Computed values

| Compound | Space group | System | Method | Remark | Result |
|---|---|---|---|---|---|
| (010)-oriented MnP-type PdSi surface | - | 8.6 Å slab | PBEsol | - | work function 4.78 eV |
| beta-Si₃N₄ | P6₃/m, hexagonal | V(Si)[0] defect, periodic cell with 28 atoms | PBE+D3(BJ) | doubtful: the moment doesn't fit the electron count, so bands are partly filled on this k-mesh | net spin moment of the cell 3.796 μB; largest spin moment on one atom 0.655 μB |